{"compound": "Cs5Te3", "space_group": "I4/m", "method": "DFT (r2SCAN)", "remark": "or more", "m*e along the heaviest axis [m0]": 50}